Computed values

formula & space group & case & method & remark & result & observed \\
\hline
isolated neutral F–Xe atom pair & - & lowest electronic state found, head-on collision, vs. center-of-mass energy & scalar-relativistic PBE0 & not checked against measurements & distance of closest approach r0 at E = 1000 eV 0.4914 Å; distance of closest approach r0 at E = 3000 eV 0.3237 Å & - \\
AlH(N(CH3)2)2 adsorbed on Al/Rh-terminated RhAl(110) & - & - & rev-vdW-DF2 & this method missed its lab check & ΔE_ads (negative for stable adsorption) -3.35 eV; energy of formation from Al(s), CH4(g), NH3(g) and H2(g) 0.30 eV & - \\
gaseous Mo(acac)3 & - & acac: acetylacetonato & PBE0-D3(BJ) & - & Mo-O internuclear separation (center-ligand) 2.068 Å; IAO partial charge of the central Mo atom 1.44 e; net atomic charge of the central molybdenum atom by Bader partitioning 2.11 e & - \\
bare TiN(100) & - & reaction HfCl4 → HfCl3* + Cl* at a full inhibitor layer of ethanol (bound by EtOH → C2H5O* + ½ H2; 6.7 per nm²), 1.78 nm² cell, gas at 10 Pa & transition-state theory on optB88-vdW//r2SCAN+rVV10 & not checked against measurements; from a constrained structure, not a true saddle; the top may be a constrained point on the way into the layer; with estimated vibrations & common logarithm of the net per-site reaction rate in s⁻¹ at 150 °C, competition from other reactions ignored -12.2; common logarithm of the net per-site reaction rate in s⁻¹ at 250 °C, competition from other reactions ignored -9.9; common logarithm of the net per-site reaction rate in s⁻¹ at 350 °C, competition from other reactions ignored -9.3 & - \\
Si–C bond cleavage by aqueous HF2⁻ in the low-k organosilicate cluster model Si(OH)3-CH3 & - & explicit solvation by 3 further H2O, 1 mol dm⁻³ etchant, associative mechanism as an alternative to the lowest route found & ωB97M-V/SMD//B3LYP-D4 & this method missed its lab check & largest free energy barrier at 25 °C measured from the reactants or any preceding minimum 155.0 kJ/mol & - \\
amorphous In-Zn oxide (In:Zn = 1:1) & - & In atom (bonded to 6 O; 3.28 Å from the defect) at interstitial H (charge -1; as H on metal; nearest metals Zn at 1.7 Å, In at 1.9 Å, Zn at 2.5 Å, Zn at 3.2 Å and In at 3.3 Å) & HSE06 on r2SCAN geometries & such values missed their lab check, which had only other elements; a learned potential made the glass; usually not the lowest form at this charge & nuclear quadrupole interaction constant C_Q(¹¹⁵In) 156 MHz & - \\
SiOCH model surface of methylated a-SiO2 (2.8 Si-CH3/nm², 1.4 OH/nm²) & - & reaction O-H* + Mo(NMe2)4 → O-Mo(NMe2)3* + HNMe2 (Mo(NMe2)4 = tetrakis(dimethylamido)molybdenum), 1.45 nm² supercell, gas pressure 10 Pa & transition-state theory on HSE06-D3(BJ)//r2SCAN+rVV10 & r2SCAN+rVV10 missed its lab check on sticking probabilities; its electronic state is in doubt; one patch of a glass that a learned potential made; the slab may have a lower form & base-10 logarithm of the reverse rate coefficient in s⁻¹ at 250 °C 11.8 & - \\
added Pb atom in a-SiO2 & - & EF halfway between the valence and conduction band edges & DD-PBE0 on r2SCAN geometries & not checked against measurements; a learned potential made the glass & q of the most stable charge state 1 e & - \\
B-La co-doped wurtzite AlN with 8.33% B and 8.33% La on the cation sites & - & σ = 0, single SQS configuration, Al40B4La4N48 & DFT-HSE06 & this method missed its lab check & calculated energy gap (counting any defect levels) 3.77 eV & - \\
amorphous SiO_x (x = 1.75) in a supercell of composition Si40O70 & - & reaction Si-O + NH3 → Si-NH2 + H-O of one molecule with one Si-O bond, via the lowest-energy TS located among the bonds studied & r2SCAN+rVV10 & barely checked against measurements; the glass is a bond-switching model; probably about 0.2 eV too low, to judge by coupled cluster on molecules & E_act with respect to the molecule's most favorable state next to the bond 1.01 eV & - \\
Ta & Im-3m & Ru on Ta's site at the 1/2⟨111⟩ edge dislocation, Burgers vector 1/2⟨111⟩, line along ⟨112⟩, glide plane (110), one defect per 8.0 Å of line & DFT-PBEsol & - & Ru nearest-neighbour distance in bulk 2.78 Å; Löwdin atomic charge on Ru (bulk) 0.18 e & - \\
gas-phase dissociation MoO(OMe)2⁻ → MoO(OMe) + OCH3⁻ & - & - & ωB97M-V//ωB97X-D3(BJ) & not checked against measurements & D(0 K) 3.48 eV & - \\
amorphous InGaZnO4 & - & Zn atom (bonded to 4 O; 2.67 Å from the defect) at interstitial H (charge +1; as a hydroxyl; nearest metals Zn at 2.3 Å, Zn at 2.6 Å, Zn at 2.6 Å, Zn at 2.7 Å and Ga at 2.8 Å) & DFT-r2SCAN & such values missed their lab check; a learned potential made the glass & nuclear quadrupole coupling constant C_Q of ⁶⁷Zn 29.1 MHz; asymmetry parameter of the nuclear quadrupole interaction 0.33 & - \\
W(NtBu)2(NMe2)2 adsorbed on β-Si3N4(0001) with 6.0 OH and 6.0 NH per nm² & - & undissociated, 0.67 molecules/nm² & r2SCAN+rVV10 & the surface is metastable, as it has a lower form & adsorbate net charge from Bader analysis 0.14 e; adsorption-induced change in vacuum level, ΔE_vac -1.46 eV & - \\
isolated neutral S–Ir atom pair & - & lowest state found, referenced to the free atoms & scalar-relativistic ωB97M-V & not checked against measurements; lacks spin-orbit coupling, which matters here & interaction energy ΔE_int at 1.6 Å 1.420 eV; interaction energy ΔE_int at 1.8 Å -2.876 eV; interaction energy ΔE_int at 2 Å -4.178 eV & - \\
BCl3 adsorbed on Si(100)-(2×1), with one OH and one H on each dimer, and every OH on the same side of the row & - & coverage 0.85 per nm², intact & r2SCAN+rVV10 & at best metastable, as a reacted form is lower in r2SCAN+rVV10 & adsorption-induced change in vacuum level, ΔE_vac 0.85 eV & - \\
an isolated pair of neutral Ga and Cs atoms & - & lowest electronic state found, relative to the separate atoms & scalar-relativistic LDA & not checked against measurements & interaction energy ΔE_int at 0.7 Å 801.8 eV; interaction energy ΔE_int at 0.8 Å 484.4 eV; interaction energy ΔE_int at 0.9 Å 296.5 eV; interaction energy ΔE_int at 1 Å 187.5 eV; interaction energy ΔE_int at 1.1 Å 122.9 eV; interaction energy ΔE_int at 1.2 Å 82.87 eV & - \\
amorphous Al2O3 with 7.2 OH per nm² & - & C atom (bonded to 3 H and N; C-N 1.46 Å) of intact adsorbed Mo(NMe2)4, coverage 0.90 per nm² & r2SCAN ΔSCF on r2SCAN+rVV10 geometries & its lab check passed, but had no case like this; one small patch, and a learned potential made the glass; the surface is metastable, as it has a lower form; at best metastable, as a reacted form is lower & C 1s XPS binding energy referred to the vacuum level of the surface before adsorption and calibrated to a single measured peak 290.09 eV & - \\
the gas-phase ion-pair formation e⁻ + SiCl3(dmp) → SiCl3⁻ + dmp⁺ (rearranged) + e⁻ & - & dmp: 3-dimethylaminopropyl & B2GP-PLYP-D3(BJ)//ωB97X-D3(BJ) & not checked against measurements & thermochemical reaction threshold ΔE(0 K) 5.97 eV & - \\
gas-phase reaction SiH3F → SiHF + H2 & - & - & ωB97M-V//PBE0-D3(BJ) & this method missed its lab check on main-group barriers & ΔH‡_298 (single step) 275.3 kJ/mol & - \\
pristine (101) facet of anatase TiO2 & - & surface Ti atom (bonded to 5 O, and to O of the adsorbate; 0.7 Å below the adsorbate-free surface's top heavy atom) beside the adsorbed product of the step MoO2Cl2 → MoO2Cl* + Cl*, adsorbed at a surface density of 0.86 × 10¹⁴ per cm² & r2SCAN+rVV10 & the product may have lower forms & distance from Ti to its nearest bonded O neighbour 1.81 Å; d_max(Ti–O) 2.08 Å; substrate–adsorbate bond distance d(Ti–O) 2.13 Å & - \\
gaseous Zr(NH2)3(NMe2) & - & name: triamido(dimethylamido)zirconium & binary-encounter-Bethe (BEB) theory on Hartree-Fock orbitals with an ωB97M-V threshold & not checked against measurements; Hartree-Fock's electronic state may differ from DFT's & electron-impact TICS at 70 eV 20.0 Å²; electron-impact TICS at 100 eV 19.6 Å²; electron-impact TICS at 200 eV 15.7 Å²; electron-impact TICS at 500 eV 9.32 Å²; electron-impact TICS at 1000 eV 5.67 Å² & - \\
amorphous In-Zn oxide (In:Zn = 1:3) & - & Zn atom (neighbours O at 1.82, 1.84 and 1.96 Å; nearest metal Zn at 2.68 Å; 2.73 Å from the defect) at an O vacancy (charge +2; the missing O was bonded to 1 In and 3 Zn; nearest metals In at 2.1 Å, Zn at 2.3 Å, Zn at 2.7 Å, Zn at 3.1 Å and Zn at 3.2 Å) & LAK on r2SCAN geometries & such values missed their lab check; a learned potential made the glass & nuclear quadrupole coupling constant C_Q of ⁶⁷Zn 56.8 MHz; asymmetry parameter of the nuclear quadrupole interaction 0.57 & - \\
ScI adsorbed on Al/Sc-terminated Al3Sc(111) precovered with 13.8 Al per nm² & - & 1.16 nm² cell & rev-vdW-DF2 & - & q_ads (Bader) 0.58 e; adsorption-induced work function change -0.19 eV; top harmonic vibrational frequency of the adsorbed species 252 cm⁻¹ & - \\
titanium trialuminide (TiAl3) & I4/mmm, No. 139 & Ti-site Li & DFT-r2SCAN & - & partial charge on lithium from Bader analysis 0.84 e; local magnetic moment on Li 0.0 μ_B; defect relaxation volume 1.6 Å³; d_min(Li-Al) 2.69 Å & - \\
amorphous HfO2 with 6.7 OH/nm² after adsorption of 1.7 HF/nm² & - & 1.20 nm² surface cell & r2SCAN+rVV10 & a rebuilt layer, which a real surface needn't reach; one patch of a glass that a learned potential made & mean net atomic charge (Bader) of added F with 1 Hf neighbours -0.77 e; ⟨d(F–Hf)⟩ for added F bonded to 1 Hf 1.991 Å & - \\
4H-SiC:Bi (P63mc, [Bi] = 3.0×10²¹ cm⁻³, 6.25% of Si sites) & - & dopants: neutral and periodic, site: quasi-cubic, neighbors: 4 C, lattice: undoped r2SCAN, site symmetry: 3m, SOC: off & TASK on r2SCAN geometries & not checked against measurements; another form is close in energy, and other methods may prefer it; its carriers are neither clearly free nor bound & doping shift ΔEv of the lowest-energy component of the split VB edge -0.524 eV; VBM spectral weight (lowest split component) 8 %; change in energy with doping of the next-to-lowest level arising from valence band edge splitting -0.017 eV; spectral weight carried by the second-lowest component of the split valence band maximum 83 % & - \\
Heusler InNi2Ti & - & - & DFT-r2SCAN & the lattice has imaginary phonons at 295 K in one or more functionals & unit-cell edge length a 6.067 Å & a = 6.099 Å (Cu2MnAl type) \\
amorphous phase of In-Ga-Zn-O with 1:3:2 cation stoichiometry & - & O atom (bonded to 2 Ga and 1 Zn; 2.84 Å from the defect) at interstitial H (charge +1; as a hydroxyl; nearest metals Zn at 2.2 Å, Zn at 2.4 Å, Ga at 2.4 Å, Zn at 2.5 Å and Zn at 2.5 Å) & LAK on r2SCAN geometries & such values missed their lab check; a learned potential made the glass & ¹⁷O quadrupolar coupling constant C_Q 4.18 MHz & - \\
gaseous AlHMeCl & - & name: chlorohydrido(methyl)aluminium & ωB97M-V without VV10//ωB97X-D3(BJ) & not checked against measurements & static isotropic electronic polarizability α_iso 8.02 Å³ & - \\
reaction Ir(CH2CHCH2)(CO)3(g) + 2 Al(CH3)2Cl(g) → IrAl(s) + Al(CH3)Cl2(g) + CH3CHCH2(g) + 3/2 C2H2(g) + 3 CO(g) + 5/2 H2(g) & - & - & ωB97M(2) with measured sublimation enthalpies and rev-vdW-DF2's formation energy of the solid & the same calculation in ωB97M-V missed its lab check & reaction enthalpy at 298 K 4.11 eV & - \\
monoclinic zirconium(IV) oxide & - & O-site Cl, charge +2, spin 1/2, on the O site with 3 Zr at a mean 2.09 Å, about C1 symmetry, nucleus: Zr with 7 O at 2.06 to 2.30 Å and 1 Cl at 2.95 Å, 2.19 Å from the atom with the most spin & DD-PBE0 on HSE06 geometries & this charge is never the stable one & quadrupole interaction constant eQV_zz/h for zirconium-91 -32.6 MHz; Voronoi spin population of the atom -0.009 electrons & - \\